First-principles data

PbO<sub>2</sub>(001) surface (Pnnm, no. 58), d<sub>slab</sub> = 8.5 Å by LDA → electron work function 6.8 eV
Pd<sub>3</sub>C (P6<sub>3</sub>22, no. 182) by PET-OMAD-S (machine-learned potential) → isotropic shear modulus μ (Hill approximation) 66.72 GPa, isotropic Young's modulus in the Voigt–Reuss–Hill (VRH) scheme 180.7 GPa, elastic stiffness c11 287.2 GPa, elastic stiffness c12 168.7 GPa, elastic stiffness c13 165.4 GPa, elastic stiffness c33 280.9 GPa